We ran r2SCAN+U on monoclinic NaUI6 (space group C2) and found that its B/G is 1.92, its longitudinal acoustic velocity is 1.58 km s⁻¹, its shear sound velocity is 0.88 km s⁻¹, its Debye sound velocity vD is 0.98 km s⁻¹, its ΘD is 82 K and its minimum lattice thermal conductivity is 0.15 W/m-K.

We ran r2SCAN+rVV10 on triclinic C12H24Cl2CuN4O18Sr2 (space group P-1) and found that its principal EFG component Vzz at the Sr site is -4.19 ×10²¹ V/m², its η of the EFG at Sr is 0.55, its magnitude of the Sr quadrupole coupling constant is 30.9 MHz, its maximum strontium nuclear quadrupole resonance (NQR) frequency is 5.02 MHz, its principal EFG component Vzz at the Cu site is -13.0 ×10²¹ V/m² and its η of the EFG at Cu is 0.20.

We ran r2SCAN+rVV10 on orthorhombic Cs3Pb2I4Cl3 (space group Imm2) and found that its E_f is -1.53 eV atom⁻¹.

When tetragonal Ta8Mn (space group I4/mmm) is calculated with r²SCAN, the average spin moment per Mn atom including induced moments is 1.77 μ_B.

We ran r²SCAN on hexagonal Au2Zn (space group P6_3/mmc) and found that its ε″ (interband, 3 eV) is 7.7 and its ε″ (interband, 5 eV) is 4.0.

When K3LiOs2O9 (space group P63/mmc) is calculated with r²SCAN, the magnetic moment is 0.13 μB per atom.

We ran r²SCAN on rhombohedral AgGa3(BO3)4 (space group R32) and found that its E_f is -2.02 eV atom⁻¹.

When orthorhombic Hf2MoO4(PO4)2 (space group Pbcn) is calculated with HSE, the calculated electronic band gap is 4.79 eV.